Computed values

1. HF2⁻-induced splitting of Si(OH)F2-OSiH3 (SiO2 model cluster) at its Si–O bond under aqueous conditions, 1 M etchant, 2 more waters treated explicitly, associative channel: PBE0-D3(BJ)/SMD//B3LYP-D4 (remark: this method missed its lab check) relative Gibbs energy of intermediate 3 (adduct, 25 °C, separated reactants = 0) 8.0 kJ/mol, ΔG‡ of TS4 (Si–O bond scission) measured from the separated reactants at 25 °C 10.8 kJ/mol, Gibbs free energy of the product complex relative to the separated reactants at 25 °C -12.8 kJ/mol
2. amorphous InGaZnO_x (In/Ga/Zn molar ratio 3/1/2), O atom (neighbours Ga at 1.85 Å (which has 3 O), Zn at 1.99 Å (4 O), In at 2.22 Å (6 O); 2.9 Å from the defect) at an O vacancy holding one H (charge 0; as H on metal; the missing O was bonded to 3 In and 1 Ga; nearest metals Zn at 1.7 Å, Ga at 1.8 Å, In at 2.5 Å, Zn at 2.9 Å and Zn at 3.5 Å): HSE06 on r²SCAN geometries (remark: a learned potential made the glass; this form is never the stable one in HSE06) l = 0 component of the spin population in the atom's PAW augmentation sphere 0.006 electrons, p-electron spin moment of the atom within its PAW sphere 0.052 electrons
3. c-indium sesquioxide, complex of a Mg substitutional on In and a missing O atom, charge +2, spin 1/2, on the In site with 6 O at a mean 2.19 Å, about C1 symmetry, nucleus: In with 6 O at 2.11 to 2.27 Å, 2.27 Å from the atom with the most spin: PBEsol on HSE06 geometries indium-115 quadrupole coupling constant eQV_zz/h 147 MHz, integrated spin magnetization in the atom's Voronoi volume -0.004 electrons
4. 6-atom copper cluster supported on bare β-Si3N4(0001), lowest-energy structure found, unreacted with the surface: r²SCAN+rVV10 (remark: this method missed its lab check; the surface is metastable, as it has a lower form) binding energy per atom relative to isolated adatoms (positive = bound) 0.16 eV, E_(N−1) + E_1 − E_N (adsorbed clusters and isolated adatom) -0.02 eV, energy per atom relative to the bulk metal 0.30 eV, mean adsorption energy per atom relative to free atoms (positive = exothermic) 3.84 eV, energy cost of dividing into two surface-bound clusters with 4 and 2 atoms 0.18 eV, energy cost of dividing into two surface-bound clusters with 3 and 3 atoms 0.43 eV
5. SiOC(CH3)(CHC(CH3)(O)) adsorbed on Si-terminated PtSi(011) (axes b < a < c): RPBE//rev-vdW-DF2 (remark: the same calculation in rev-vdW-DF2 missed its lab check) ΔE_f [CH4(g)/H2O(g)/SiH4(g)/H2(g) reference] 5.33 eV
6. gas-phase dissociative ionization e⁻ + AsH(NMe2) → AsH⁺ + NMe2 + 2 e⁻: B2GP-PLYP-D3(BJ)//ωB97X-D3(BJ) (remark: not checked against measurements) 0 K thermochemical limit for the reaction 11.87 eV
7. nickel monosilicide (NiSi) (space group Pnma, No. 62), free-standing wire, 1.5 nm across and running along [100],, 76 atoms per unit cell, composition Ni38Si38, T = 300 K, transport along the wire axis, projected onto atomic spheres: r2SCAN (remark: the k-mesh may miscount a channel) ballistic conductance fraction at undercoordinated sites 50.0 %
8. c-boron monoarsenide, interstitial O atom, electrically neutral: PBEsol (partly with r²SCAN force constants) + T-matrix (remark: not checked against measurements; from a small supercell, whose images affect the defect strongly; rough, as an atom is too loosely held to be harmonic) phonon frequency at the scattering resonance 1.3 THz
9. NiAl(110) (clean surface), surface Ni atom (bonded to H, 6 Al and 4 Ni, and to Si of the adsorbate; level with the adsorbate-free surface's top heavy atom; one of 2 alike) beside intact adsorbed SiH3(NMe2), adsorbed at a surface density of 1.08 × 10¹⁴ per cm²: r²SCAN+rVV10 Ni–H bond length 1.54 Å, smallest bonded Ni–Al distance 2.50 Å, length of the longest nickel–aluminum bond 2.63 Å, Ni-Ni bond length (min) 2.85 Å, maximum bond distance r_max(Ni–Ni) 2.91 Å, r(Ni_surf–Si_ads) 2.26 Å
10. the aqueous cleavage of the Si-O bond of Si(OSiH3)2(OH)-OSiH3 (a cluster model of SiO2) by OH⁻ with N(CH3)4⁺, 3 further explicit waters, etchant at 1 mol/L, its parts already together, associative path: ωB97M-V/SMD//B3LYP-D4 (remark: this method missed its lab check; the change with temperature is unreliable) Gibbs free energy of activation ΔG‡ at 80 °C for the greatest climb from the reactants or any previously reached minimum 66.0 kJ/mol, log10 of the Eyring rate constant per bond (s⁻¹) at 80 °C and 1 M preassociated etchant 3.1
11. interstitial C at the coincidence interface of tetragonal MoSi2(110) with Ru(0001), solute coverage 1 atom per 1.24 nm², 7:19 coincidence cell, 4.2° rotation, Ru strained 1.6% and 1.3%: RPBE (remark: the same calculation in r2SCAN missed its lab check; an idealized interface, with no sites tried inside the Ru; the conductor would break within itself first) Rice-Wang change in work of separation per solute atom, solute on the Ru fracture surface (negative if embrittling) -0.96 eV
12. 4H-SiC(0001), with one H on each top Si atom, after adsorbing 4.1 HF per nm², removal of one surface atom as SiF3(g), 0.98 nm² cell: r²SCAN+rVV10 (remark: not checked against measurements; a rebuilt layer, which a real surface needn't reach; an upper bound; on the hexagonally stacked one of this polytype's two terraces) removal energy at the easiest site found, with any ligands taken from the surface 4.15 eV
13. bare Co(0001), Ru atom (in C8H10O2Ru; bonded to 6 C, and to 2 Co of the surface) of the adsorbed product of the step Ru(dmbd)(CO)3 → Ru(dmbd)(CO)2* + CO* (dmbd = 2,3-dimethylbutadiene), coverage 1.19 per nm²: r²SCAN ΔSCF on r²SCAN+rVV10 geometries (remark: its lab check passed, but had no case like this; its calibration, in a metal, may not carry over; the product may have lower forms; less sure for a transition metal in a compound) E_B(Ru 3d5/2) (E_F = 0, calibrated to one experimental line) 280.03 eV
14. amidinate species AlH2(Me-amd) adsorbed on a (111)-oriented iridium surface, Me-amd: N,N'-dimethylacetamidinate: r²SCAN+rVV10//rev-vdW-DF2 (remark: the same calculation in rev-vdW-DF2 missed its lab check; a bond is so stretched that an adsorbate may be little more than its pieces) adsorption energy, with more negative values meaning stronger binding -4.81 eV, formation energy (reference phases: Al(s), CH4(g), NH3(g), H2(g)) -0.05 eV
15. exchange reaction Ir(acac)(CO)2 (g) + SiH2I2 (g) → IrI(CO)2 (g) + SiH2IOC(CH3)(CHC(CH3)(O)) (g), acac: acetylacetonate: ωB97M-V//ωB97X-D3(BJ) Eckart tunnelling factor κ at 100 °C for the highest TS 1, Eckart tunnelling factor κ at 200 °C for the highest TS 1, Eckart tunnelling factor κ at 300 °C for the highest TS 1, Eckart tunnelling factor κ at 400 °C for the highest TS 1
16. reaction of [Ni(H2O)6]²⁺ with C2H4NO2⁻ in water to give [Ni(C2H4NO2)(H2O)4]⁺ and 2 H2O, ligand, in any protonation state: glycinate: r²SCAN-D4/SMD//B3LYP-D4 with no outer waters (remark: the same calculation in ωB97M-V/SMD missed its lab check; the method's mean absolute error on like measurements is 8.8 log units) common logarithm of the equilibrium binding constant at 25 °C 15.8
17. slab model of the tetragonal Hf0.5Zr0.5O2 (110) surface (P42/nmc, free-standing, 2 cation layers), indexed on a 3.6 × 3.6 × 5.2 Å cell, Hf and Zr in alternate planes, in-plane lattice relaxed, with areas as cut, bare, held to its symmetry: r²SCAN+rVV10 (remark: not checked against measurements) E_rel of the parent crystal (reference: bulk monoclinic P21/c) 94.9 meV per cation
18. OH⁻-induced splitting of GeF3-SiH3 (SiGe model cluster) at its Ge–Si bond under aqueous conditions, 1 M etchant, 3 more waters treated explicitly, associative channel: ωB97M-V/SMD//B3LYP-D4 (remark: this method missed its lab check; ωB97M-V's barriers for Ge and SiGe are far above those from measured etch rates) Gibbs free energy of activation ΔG‡ at 25 °C for the greatest climb from the reactants or any previously reached minimum 154.2 kJ/mol, log10 k (Eyring, per bond, k in s⁻¹, 25 °C, 1 M etchant) -14.2, log10 k_Eyring (second order, per bond, k in L mol⁻¹ s⁻¹, dilute limit, 25 °C) -1.8
19. Br–Y pair (neutral atoms, isolated), lowest electronic state found, classical scattering, repulsive part of the potential, vs. center-of-mass energy: scalar-relativistic LDA (remark: not checked against measurements) transport cross section at 100 eV 4.85 Å², transport cross section at 300 eV 2.93 Å², transport cross section at 1000 eV 1.52 Å², transport cross section at 3000 eV 0.805 Å²
20. HF2⁻-induced splitting of SiF3-OSi(OH)3 (SiO2 model cluster) at its Si–O bond under aqueous conditions, 3 extra explicit H2O, [etchant] = 1 M, associative alternative to the lowest pathway found: LC-ωPBE-D3(BJ)/SMD//B3LYP-D4 (remark: this method missed its lab check) Gibbs free energy of activation ΔG‡ at 25 °C for the greatest climb from the reactants or any previously reached minimum 29.2 kJ/mol
21. Mo2N(001) slab (β phase, Mo/N termination) with Mo(NH3)(CO)4 adsorbed: rev-vdW-DF2 total net Bader charge summed over the adsorbate atoms -2.09 e, work-function difference between the surface with and without the adsorbate, one adsorbate per 1.62 nm² -0.22 eV, highest-frequency harmonic mode of the adsorbate 3463 1/cm
22. HfSiO4 (space group I41/amd), Si on Hf's site, charge +2, spin 1, about C1 symmetry, nucleus: Si with 5 O at 1.70 to 1.91 Å and 1 Si at 2.52 Å, part of the defect, 2.68 Å from the atom with the most spin: r²SCAN on HSE06 geometries (remark: a lower, rearranged state exists; the isotropic part lacks core polarization) isotropic hyperfine interaction with the ²⁹Si nucleus 1.12 MHz, anisotropic ²⁹Si hyperfine constant b (A∥ = a + 2b) -0.21 MHz
23. amorphous Al2O3 with 7.2 OH/nm², reaction O-H* + WCl5 → O-WCl4* + HCl at a full inhibitor layer of acetic acid (bound by AcOH + OH* → C2H3O2* + H2O; 5.4 per nm²), less one molecule per cell,, in-plane cell area 1.11 nm²: HSE06-D3(BJ)//r²SCAN+rVV10 (remark: not checked against measurements; from a constrained structure, not a true saddle; one patch of a glass that a learned potential made; the reference layer relaxed to a lower form; the slab has a lower form) apparent activation energy relative to the separated reactants 1.39 eV, transition-state energy relative to the adsorbed state 3.13 eV, inhibitor-induced shift in transition-state energy (inhibited minus uninhibited surface, each at its best site) 2.93 eV
24. the gas-phase dissociative ionization e⁻ + 1-C6H12 → CH2CHCH2CH2CH2⁺ (rearranged) + CH3 + 2 e⁻, parent molecule: 1-hexene: PBE0-D3(BJ)//ωB97X-D3(BJ) 0 K thermochemical limit for the reaction 10.42 eV
25. α-quartz SiO2 (space group P3221), Zr on Si's site next to interstitial H, charge 0, spin 1/2, about C1 symmetry, nucleus: Zr with 4 O at 1.93 to 2.19 Å, part of the defect and with the most spin: PBEsol on HSE06 geometries (remark: not checked against measurements; this charge is never the stable one; the sign means little, as η is near 1) ⁹¹Zr quadrupole coupling constant C_Q 43.7 MHz
26. tetragonal (P42/nmc) HfO2 with Er on 6.25% of the cation sites and compensating vacancies on 1.56% of the O sites, clamped to the polar phase's (111) plane at -2% biaxial strain, in its own lowest orientation, one quasi-random Hf30Er2O63 cell: LDA (remark: not checked against measurements; the tetragonal cell is distorted, and is tetragonal only on average; 4f levels left out) calculated energy gap (counting any defect levels) 4.40 eV
27. single Rh adatom at a B-type step on Rh(111) with Ni in every other edge site: transition-state theory on RPBE with PBEsol's prefactor (remark: the same calculation in r2SCAN+rVV10 missed its lab check on barriers; the program warned about an electronic state; functionals disagree on its spin; the slab's magnetism may be an artefact; the added element's arrangement is assumed; the prefactor is assumed, and may be tenfold off) frequency per pathway of exchange descent at the step edge at 25 °C 2.1e+09 s⁻¹, frequency per pathway of exchange descent at the step edge at 100 °C 8.6e+09 s⁻¹, frequency per pathway of exchange descent at the step edge at 250 °C 4.3e+10 s⁻¹, frequency per pathway of exchange descent at the step edge at 400 °C 1e+11 s⁻¹
28. an O vacancy in a stack of amorphous Al2O3 between TiN(001) electrodes, 3.8 Å from the electrode's outer plane at interface 1, in the amorphous Al2O3, at a site bonded to 3 Al, 8.6×10¹³ per cm²: r2SCAN (remark: one site in one model) closest Al-Al approach across the vacancy 2.69 Å
29. gaseous NsBu2, name: di-sec-butylaminyl radical: binary-encounter-Bethe (BEB) theory on Hartree-Fock orbitals with an ωB97M-V threshold (remark: not checked against measurements) rate coefficient for ionization by electron impact (Maxwell–Boltzmann distribution, k_BT_e = 2 eV) 3.3e-16 m³/s, rate coefficient for ionization by electron impact (Maxwell–Boltzmann distribution, k_BT_e = 3 eV) 3.1e-15 m³/s, rate coefficient for ionization by electron impact (Maxwell–Boltzmann distribution, k_BT_e = 5 eV) 2.4e-14 m³/s, rate coefficient for ionization by electron impact (Maxwell–Boltzmann distribution, k_BT_e = 10 eV) 1.4e-13 m³/s
30. aqueous reaction of HCl with SiF3–N(SiH3)2 (a molecular model of silicon nitride) to cleave the Si–N linkage, 3 more waters included explicitly, 1 mol dm⁻³ etchant with its components already associated, proceeds associatively, not by the lowest path found: ωB97M-V/C-PCM//B3LYP-D4 (remark: this method missed its lab check; ωB97M-V's Si-N barriers are far below those from measured etch rates) Gibbs free energy of activation ΔG‡ at 25 °C for the greatest climb from the reactants or any previously reached minimum 65.4 kJ/mol
31. hydrolytic cleavage of the silicon–germanium bond of the SiGe model compound Si(SiH3)2(OH)-GeH3 by H2O in an aqueous medium, direct reaction in pure water with 3 more waters included explicitly, no intermediate adduct: PBE0-D3(BJ)/SMD//B3LYP-D4 (remark: this method missed its lab check; in ωB97M-V/SMD it lies below a neighboring minimum, so is no barrier from that side) ΔG‡(TS1) from separated reactants for Si–O formation, Si–Ge cleavage and H transfer at 25 °C 69.3 kJ/mol, Gibbs free energy of the second transition state (H transfer) relative to the separated reactants at 25 °C 68.7 kJ/mol
32. an isolated pair of neutral Si and Hg atoms, lowest electronic state found, head-on collision, by centre-of-mass energy: scalar-relativistic r²SCAN (remark: not checked against measurements) distance of closest approach r_0 at E = 1000 eV 0.582 Å, distance of closest approach r_0 at E = 3000 eV 0.4066 Å